formula & space group & system & functional & result \\
\hline
CdMoPt2 & P4/mmm & same cell size and shape as CrPt2Cd & DFT-HSE06 & calculated VBM–CBM gap 0.00 eV \\
CdMgSe3Zn & P6_3mc & under 1.5 GPa & PBEsol+U & atomic volume 24.7 Å³ per atom \\